Calculated properties

- RhNiFe₂ (space group #139): DFT (r2SCAN) ε″ (interband, 3 eV) 19, ε″ (interband, 5 eV) 5.7
- AuPd₆Hf (space group #123): DFT (r2SCAN) ε″ (interband, 0.5 eV) 56, ε″ (interband, 0.75 eV) 45, ε″ (interband, 1 eV) 44, ε″ (interband, 1.25 eV) 22, ε″ (interband, 1.5 eV) 17, ε″ (interband, 2 eV) 22
- KSbO3-type Ir₃La₃O₁₁: DFT (r2SCAN) ε″ (interband, 0.5 eV) 20, ε″ (interband, 0.75 eV) 10, ε″ (interband, 1 eV) 7.9, ε″ (interband, 1.25 eV) 4.5, ε″ (interband, 1.5 eV) 3.5, ε″ (interband, 2 eV) 0.76
- Ba3Ir2Ga4 (space group C2/m): DFT (r2SCAN) ε″ (interband, 0.5 eV) 63, ε″ (interband, 0.75 eV) 36, ε″ (interband, 1 eV) 25, ε″ (interband, 1.25 eV) 18, ε″ (interband, 1.5 eV) 16, ε″ (interband, 2 eV) 13
- La2AgSi2 (space group P4/mbm): DFT (r2SCAN) ε″ (interband, 0.5 eV) 30, ε″ (interband, 0.75 eV) 24, ε″ (interband, 1 eV) 19, ε″ (interband, 1.25 eV) 14, ε″ (interband, 1.5 eV) 15, ε″ (interband, 2 eV) 18
- Cu5Au6Al (space group P2/m): DFT (r2SCAN) ε″ (interband, 0.5 eV) 68, ε″ (interband, 0.75 eV) 45, ε″ (interband, 1 eV) 21, ε″ (interband, 1.25 eV) 12, ε″ (interband, 1.5 eV) 7.1, ε″ (interband, 2 eV) 6.5
- Pt₂Sb (space group #12): DFT (r2SCAN) ε″ (interband, 3 eV) 13, ε″ (interband, 5 eV) 9.0
- CuPd₃Sr₂ (space group #194): DFT (r2SCAN) ε″ (interband, 0.5 eV) 32, ε″ (interband, 0.75 eV) 37, ε″ (interband, 1 eV) 25, ε″ (interband, 1.25 eV) 25, ε″ (interband, 1.5 eV) 24, ε″ (interband, 2 eV) 18
- rubidium (space group #139): DFT (r2SCAN) ε″ (interband, 0.5 eV) 0.00, ε″ (interband, 0.75 eV) 0.02, ε″ (interband, 1 eV) 0.12, ε″ (interband, 1.25 eV) 0.26, ε″ (interband, 1.5 eV) 0.31, ε″ (interband, 2 eV) 0.25
- C₂₂H₁₆AgN₂O₈S₈ (space group #2): r2SCAN+rVV10 ε″ (interband, 0.5 eV) 0.35, ε″ (interband, 0.75 eV) 0.37, ε″ (interband, 1 eV) 0.01, ε″ (interband, 1.25 eV) 1.2, ε″ (interband, 1.5 eV) 2.5, ε″ (interband, 2 eV) 0.05
- Pb₃Zr₅P (space group #193): DFT (r2SCAN) ε″ (interband, 3 eV) 14, ε″ (interband, 5 eV) 13
- CoFeY₂Si₂ (space group #115): DFT (r2SCAN) ε″ (interband, 3 eV) 8.7, ε″ (interband, 5 eV) 8.7
- GaPt₃O₈ (space group #166): r2SCAN+rVV10 ε″ (interband, 0.5 eV) 8.1, ε″ (interband, 0.75 eV) 3.6, ε″ (interband, 1 eV) 2.3, ε″ (interband, 1.25 eV) 2.1, ε″ (interband, 1.5 eV) 1.8, ε″ (interband, 2 eV) 0.74
- C₁₆H₈Br₄I₃S₁₂ (space group #2): r2SCAN+rVV10 ε″ (interband, 0.5 eV) 1.0, ε″ (interband, 0.75 eV) 1.2, ε″ (interband, 1 eV) 1.4, ε″ (interband, 1.25 eV) 1.7, ε″ (interband, 1.5 eV) 0.27, ε″ (interband, 2 eV) 0.25
- MgRhCuAu (space group F-43m): DFT (r2SCAN) ε″ (interband, 3 eV) 11, ε″ (interband, 5 eV) 5.2
- AlZnPt₂Ni₂Ti₂ (space group #115): DFT (r2SCAN) ε″ (interband, 0.5 eV) 55, ε″ (interband, 0.75 eV) 52, ε″ (interband, 1 eV) 20, ε″ (interband, 1.25 eV) 13, ε″ (interband, 1.5 eV) 18, ε″ (interband, 2 eV) 19
- Ba2Au6ZnAl (space group R-3m): DFT (r2SCAN) ε″ (interband, 3 eV) 5.9, ε″ (interband, 5 eV) 4.8
- MgAg9Ga2 (space group P4/mmm): DFT (r2SCAN) ε″ (interband, 3 eV) 6.3, ε″ (interband, 5 eV) 3.8
- CuTaZr (space group #129): DFT (r2SCAN) ε″ (interband, 3 eV) 18, ε″ (interband, 5 eV) 12
- CuAuAl (space group Ama2): DFT (r2SCAN) ε″ (interband, 0.5 eV) 20, ε″ (interband, 0.75 eV) 20, ε″ (interband, 1 eV) 21, ε″ (interband, 1.25 eV) 22, ε″ (interband, 1.5 eV) 16, ε″ (interband, 2 eV) 15
- Au₄Sr (space group #139): DFT (r2SCAN) ε″ (interband, 0.5 eV) 29, ε″ (interband, 0.75 eV) 31, ε″ (interband, 1 eV) 30, ε″ (interband, 1.25 eV) 29, ε″ (interband, 1.5 eV) 16, ε″ (interband, 2 eV) 17
- Sn₃PtLa (space group #11): DFT (r2SCAN) ε″ (interband, 0.5 eV) 36, ε″ (interband, 0.75 eV) 30, ε″ (interband, 1 eV) 39, ε″ (interband, 1.25 eV) 36, ε″ (interband, 1.5 eV) 31, ε″ (interband, 2 eV) 28
- Na4Ag (space group I41/a): DFT (r2SCAN) ε″ (interband, 3 eV) 1.2, ε″ (interband, 5 eV) 0.69
- Zn₈AuSc₃ (space group #160): DFT (r2SCAN) ε″ (interband, 0.5 eV) 98, ε″ (interband, 0.75 eV) 69, ε″ (interband, 1 eV) 52, ε″ (interband, 1.25 eV) 37, ε″ (interband, 1.5 eV) 28, ε″ (interband, 2 eV) 19